Computed values

compound; system; theory; remark; initial-state O 1s binding-energy shift caused by the defect (one atom 3.7 Å from the defect's centre) [eV]; initial-state O 1s binding-energy shift caused by the defect (one atom 3.9 Å from the defect's centre) [eV]; initial-state O 1s binding-energy shift caused by the defect (one atom 4.0 Å from the defect's centre) [eV]; initial-state O 1s binding-energy shift caused by the defect (one atom 4.1 Å from the defect's centre, the lower in value of 2 sorts there) [eV]; initial-state O 1s binding-energy shift caused by the defect (one atom 4.1 Å from the defect's centre, the higher in value of 2 sorts there) [eV]; initial-state Si 2p binding-energy shift caused by the defect (one atom 4.3 Å from the defect's centre) [eV]
HfO2 (monoclinic, (001) orientation) on SiO2 (amorphous); "O vacancy with 2 La in place of 2 Hf beside it (charge +2; 1.0 Å into the monoclinic HfO2 from the interface; nearest its centre are La at 1.7 Å, La at 1.8 Å and O at 2.1 Å) in a stack"; PBEsol on HSE06 geometries; "atoms' shifts narrowly missed their lab check; one small model of the interface"; 0.42; 0.63; 0.52; 0.65; 3.99; 0.59